hybrid DFT (HSE06) run on InGaZnO4 (space group P2/m), Hg on Ga's site, with its cations ordered, in its lowest form at each charge (remark: not checked against measurements) finished: lowest principal value of the defect elastic dipole, q = +1, Fermi energy at the valence-band maximum (expansion positive) = 11.4 eV, intermediate principal value of the force dipole tensor (elastic dipole, positive for dilation of the crystal) in the +1 charge state, EF at the valence band top = 12.4 eV, largest principal value of the elastic dipole tensor in charge state +1 with the Fermi level at the VBM (positive for lattice expansion) = 13.7 eV
PBEsol ΔSCF on r2SCAN+rVV10 geometries run on NH2-terminated α-cristobalite SiO2(101) (4.9 NH2/nm²), Hf atom (in C9H24HfN3; bonded to 3 N, and to 2 N of the surface) of the adsorbed product of the step N-H* + Hf(NEtMe)4 → N-Hf(NEtMe)3* + HNEtMe, adsorbate coverage of 0.61 per nm² (remark: not checked against measurements; one of several forms of this termination; the surface is metastable, as it has a lower form; the product may have lower forms; less sure for a transition metal in a compound) finished: Hf 4f7/2 binding energy shift relative to Hf bonded to 4 N in gas-phase Hf(NEtMe)4 = -0.54 eV